Calculated properties

r2SCAN+rVV10 predicts that KBaSb (F-43m) has a calculated bandgap of 1.5 eV.